Calculated properties

LuAuAl in P-62m (r2SCAN structure) was studied in HSE06 + Boltzmann transport with a constant relaxation time (remark: the same calculation in r2SCAN missed its lab check on Hall coefficients for a constant mean free path; so anisotropic that a polycrystal's value can lie far from the mean), where its initial slope dρ_H/dB of the ordinary Hall resistivity for B ∥ a at 295 K (negative if electron-like) equals 3.70 ×10⁻¹⁰ m³/C, its R_H (ordinary, B → 0, B ∥ c, T = 295 K, negative if electron-like) equals 11.9 ×10⁻¹⁰ m³/C and its ordinary R_H at 295 K (low-field limit, directional average, negative if electron-like) equals 6.45 ×10⁻¹⁰ m³/C.
Ni(Me-amd) adsorbed on Al/Ni-terminated NiAl(110) precovered with 4.9 CN per nm² (1.64 nm² cell, Me-amd: N,N'-dimethylacetamidinate) was studied in RPBE//rev-vdW-DF2 (remark: the same calculation in rev-vdW-DF2 missed its lab check on clean surfaces; the clean surface's cell may differ in width; it binds differently on the clean surface), where its change in adsorbate binding energy from the clean surface (positive = weakened, negative = strengthened) equals -0.01 eV.
Within r2SCAN+rVV10, C2H6 adsorbed on a freestanding MoS2 monolayer with one S vacancy per 16 top-layer S sites (coverage 0.72 per nm², intact) (remark: not checked against measurements) is found to have an electronic adsorption energy ΔE_ads, exothermic negative of -0.24 eV.
Within ωB97M-V//r2SCAN+rVV10, SiH4 on fluorinated α-Al2O3(1-102) (8.2 terminal and 8.2 bridging F per nm²) (coverage 0.82 per nm², intact) (remark: not checked against measurements; the surface is metastable, as it has a lower form) is found to have an electronic adsorption energy ΔE_ads, exothermic negative of -0.24 eV.
Within rev-vdW-DF2, a single Ge-for-B substitution adjacent to adsorbed atomic hydrogen in a monolayer of hexagonal BN in vacuum (remark: depends on the cell's size; a lower bound, as the guest's own compounds aren't counted; not checked against measurements) is found to have a formation energy when neutral (B-rich, with Ge from diamond-structure Ge and H from H2 gas) of 3.55 eV and a formation energy when neutral (N-rich, with Ge from diamond-structure Ge and H from H2 gas) of 1.00 eV.
Within PBE0-D3(BJ), the gas-phase reaction CH2NH → HCN + H2 (remark: not checked against measurements) is found to have a reaction enthalpy at 298 K of 72.6 kJ mol⁻¹ and an entropy of reaction at 298 K and 1 bar of 105 J/(mol K).
The Ru_{Ti} defect in rutile TiO2 in P4_2/mnm, No. 136 (with the pure elements as reservoirs) was studied in rev-vdW-DF2 with HSE06 band edges (remark: not checked against measurements), where its defect formation energy at mid-gap equals 6.70 eV and its favoured charge state with the Fermi energy at the middle of the band gap equals 0.00 e.
Within PBE0-D3(BJ)//ωB97X-D3(BJ), the gas-phase dissociative electron attachment e⁻ + SH(OEt) → S(OEt)⁻ + H (remark: not checked against measurements) is found to have a thermochemical threshold at 0 K of 1.59 eV.
Within r2SCAN meta-GGA, an interstitial O2 molecule in amorphous In-Ga-Zn oxide (In:Ga:Zn = 10:1:1) (mean over sites beside voids) (remark: a learned potential made the glass; not checked against measurements, and a related check on crystals missed) is found to have a correlation energy U including structural relaxation of 0.17 eV.
The reaction O-H* + Ti(OiPr)4 → O-Ti(OiPr)3* + iPrOH (first ligand exchange) on hydroxylated bixbyite In2O3(111), with 3.4 bridging OH per nm² (1.78 nm² cell) was studied in r2SCAN+rVV10, where its change in activation energy on including ZPE, with the adsorbed state as the initial state equals 0.01 eV, its ZPE(TS) − ZPE(separated reactants) equals 0.01 eV, its ZPE shift of the initial-state adsorption energy (before reaction) equals 0.00 eV and its change in the reaction energy on including ZPE, for separated reactants going to separated products equals 0.03 eV.
Ru substituting for one Si atom in the outermost atomic layer of Si-terminated IrSi(011) (axes b < a < c) was studied in BEEF-vdW on rescaled rev-vdW-DF2 geometries (remark: the same calculation in rev-vdW-DF2 missed its lab check on pure metals; reference state: a whole plane shifted sideways, so it may depend on the slab's size), where its impurity segregation energy, E(this site) − E(same site type 4.5 Å deep) equals -0.49 eV.
Interstitial Li at the triple Shockley stacking fault (5,3) on (0001) in SiC in P63mc (4H polytype, Zhdanov numbers counted towards the Si face, charge +1) was studied in HSE06 on r2SCAN geometries (VASP) (remark: not checked against measurements; uncertain by about 0.01 eV from the potential step across the fault), where its ΔE_seg (most stable site in or adjacent to the polar fault vs. the side where the guest is lower in energy, < 0 if bound) equals 0.063 eV.
wurtzite Al0.67Sc0.33N with Ga on 8.33% of the cation sites ((0001) film at -3% biaxial strain, one quasi-random Al28Sc16Ga4N48 cell) was studied in r2SCAN meta-GGA (remark: not checked against measurements), where its c-axis longitudinal acoustic velocity with piezoelectric stiffening equals 9.23 km/s.
Within DFT-LDA, h-BN-like Al0.83Sc0.17N with 8.33% Ga substitution on the cation sublattice, layers constrained to be planar (stress-free, one quasi-random Al36Sc8Ga4N48 cell) is found to have an a-axis lattice constant of 3.345 Å and a lattice parameter c of 4.202 Å.
the reaction SiCl2* → SiCl* + Cl* on Ru(0001) precovered with 15.7 Si per nm² (1.02 nm² cell) was studied in harmonic transition-state theory on rev-vdW-DF2 (remark: this method missed its lab check on clean surfaces' barriers; the layer is metastable), where its log10 of the forward rate constant in s⁻¹ at 200 °C equals 9.3, its log10 of the forward rate constant in s⁻¹ at 300 °C equals 9.8, its log10 of the forward rate constant in s⁻¹ at 400 °C equals 10.2, its log10 k_b (s⁻¹ per site, unit coverages) at 300 °C equals 8.6 and its log10 of the reactive uptake coefficient per gas-surface collision at T = 300 °C equals 0.0.
Within B3LYP-D4/C-PCM, the transition state of the first step of aqueous silicon–nitrogen bond cleavage by H2F3⁻ in the silicon nitride model compound Si(NH2)2F–NHSiH3 (3 further explicit waters, etchant at 1 mol/L, associative path; at this point: Si-F forms) is found to have a silicon–nitrogen separation along the bond to the leaving group of 1.689 Å, an imaginary-mode frequency ν_i (magnitude) of 78 cm-1, a length of the forming Si–F bond of 2.859 Å and an angle θ between the incipient bond and the bond to the leaving group (LG) of 77 degrees.
Within PBEsol ΔSCF on r2SCAN+rVV10 geometries, a C atom (in C6H17HfN2O; bonded to 2 H, N and C; one of 2 alike) of the adsorbed product of the step O-Hf(NEtMe)3* + H2O → O-Hf(NEtMe)2(OH)* + HNEtMe (earlier: Hf(NEtMe)4 binds at O-H and loses NEtMe as HNEtMe) on hydroxylated α-cristobalite SiO2(101) (single silanols, 4.9 OH/nm²) (coverage 0.61 per nm²) (remark: its lab check passed, but had no case like this; the product may have lower forms) is found to have a C 1s binding energy (referenced to the vacuum level of the adsorbate-free surface, calibrated to one measured line) of 290.58 eV.
Within PBE0-D3(BJ)//ωB97X-D3(BJ), the gas-phase dissociative electron attachment e⁻ + Ta(NtBu)(NEt2)3 → Ta(NEt2)3⁻ + NtBu (remark: not checked against measurements; the double hybrid and the other functionals disagree) is found to have a thermochemical threshold at 0 K of 6.25 eV.
Within r2SCAN meta-GGA, the 180° domain wall on (10-10) in R3c LiNbO3 (the X wall, at -3% biaxial strain across the polar axis) (remark: not checked against measurements) is found to have a γ_DW of 216 mJ/m², a Peierls energy barrier for one-step translation of the whole domain wall of 36.7 mJ/m² and a polarization jump across the domain wall of 179.9 μC cm⁻².
gaseous RuMe2 (name: dimethylruthenium) was studied in ωB97M-V//ωB97X-D3(BJ) (remark: a ground state's spin is unsure), where its ΔE_relax (anion, neutral geometry → anion geometry) equals -0.33 eV.
The initial uptake of bis(ethylcyclopentadienyl)ruthenium with no inhibitor on amorphous WO3 with 4.1 OH per nm² (a model of tungsten's native oxide) versus methylated amorphous SiO2 (a model of SiOCH), with 2.8 Si-CH3 and 1.4 OH per nm² (precursor at 10 Pa) was studied in transition-state theory on r2SCAN+rVV10 (no better than guessing on published processes) (remark: this method missed its lab check on sticking probabilities; first steps on ideal surfaces, not a film's selectivity; one patch of a glass that a learned potential made; the limits are for a further step that takes 1 s or no time; the slab may have a lower form; this approach missed its lab check on selectivity; uptake on SiOCH may be too high; uptake on oxidised W may be too low), where its lower bound on log10 of the oxidized W:SiOCH uptake-rate ratio at 150 °C equals 8.9 and its upper limit of the base-10 logarithm of the uptake rate on oxidised tungsten relative to SiOCH at 150 °C equals 12.9.
one Pt atom on free-standing monolayer 1H-MoS2 with two neighbouring S vacancies in the upper face (where it lands from above) was studied in r2SCAN+rVV10, where its QTAIM charge of Pt equals -0.42 e, its Hirshfeld spin moment of Pt equals 0.00 μB, its net magnetic moment (spin) equals 0 μB and its shortest Pt-Mo distance equals 2.57 Å.
the gas-phase dissociative ionization e⁻ + Nb(vinyl)Cl4 → NbCl4⁺ + C2H3 + 2 e⁻ was studied in B2GP-PLYP-D3(BJ)//ωB97X-D3(BJ) (remark: not checked against measurements), where its thermochemical threshold at 0 K equals 9.79 eV.
Within rev-vdW-DF2, the Ge_Ni defect 0.5 Å beneath the Ni/Si-terminated (111) surface of NiSi (axes b < a < c) (remark: this method missed its lab check on pure metals; a host atom moved far off its site) is found to have a substitution energy of Ge for Ni relative to solid Ge and ferromagnetic bulk Ni of 0.83 eV and an impurity segregation energy, E(this site) − E(same site type 4.0 Å deep) of -2.12 eV.